Formula  Space group  System  Method  Result  experimental value
Er4S3  R-3m  (01-18) surface  RPBE  DFT-RPBE adsorption energy E_ads of O -2.60 eV  -
Sm-Mg-Al compound Sm4Mg3Al  #166  -  DFT-r2SCAN  modulus of rigidity (G) 25 GPa; Young's modulus (Y) 64 GPa  -
In4C3  I-43d  -  r²SCAN+rVV10  net magnetization 0.00 μB/atom  -
LaNi  Cmcm  -  DFT-r2SCAN  average formation energy E_f for a vacancy set 1.19 eV  -
O3-NaCoO2  R-3m  (10-14) surface  band alignment (HSE06, as a correction to r²SCAN+rVV10)  lowest carrier injection barrier from InP calculated with the HSE06 hybrid functional -0.15 eV; hybrid-functional (HSE06) hole barrier ΔE_v from InP for the most stable surface -0.15 eV; conduction-band discontinuity with respect to InP (HSE06 hybrid functional, lowest-energy surface) 2.84 eV  -
Sc4Te2Se  R-3m  (10-17) surface  DFT-r2SCAN  adsorption energy of intact H2 (r²SCAN) -0.16 eV  -
Ti9O2N4  P-3c1  -  DFT-r2SCAN  density 5.17 g cm⁻³; E_hull (compound itself excluded from the hull) 42 meV atom⁻¹; cohesive energy 6.30 eV/atom; density of states at the Fermi level 0.42 per eV per atom  -
Ag3V4O12  P2/c  -  r²SCAN+U  modulus of rigidity (G) 11 GPa; Young's modulus (Y) 31 GPa  -
Hg-Pb compound HgPb26  #225  (331) facet  DFT-r2SCAN  surface energy σ 0.34 J/m²  -
Dy-Rh-Bi compound DyRhBi  #189  -  DFT-r2SCAN  formation enthalpy -0.84 eV/atom  -
pyrochlore lutetium hafnate  -  -  r²SCAN+rVV10  density 9.86 g cm⁻³; E_hull (compound itself excluded from the hull) 88 meV atom⁻¹; cohesive energy 7.68 eV/atom  Lu2Hf2O7 (disordered fluorite, Fm-3m): density 9.4 g/cm³ (approximate value)
Ba2YTi3O8 (barium yttrium titanium oxide)  #123  -  DFT-r2SCAN  bulk modulus K 159 GPa  -
Fe4Ti2O9 (iron titanium oxide)  #9  -  r²SCAN+U  net magnetization 0.00 μB/atom  -
scandium(II) oxide(031) surface  #59  -  DFT-r2SCAN  adsorption energy of intact CH4 (r²SCAN) -0.13 eV  -
Ag3CuGa20S32  I-42m  -  DFT-HSE06  V/N 21.8 Å3/atom  -
In1 S3 Si1  #148  -  DFT-r2SCAN  density 3.48 g cm⁻³; E_hull (compound itself excluded from the hull) 12 meV atom⁻¹; cohesive energy 3.91 eV/atom  -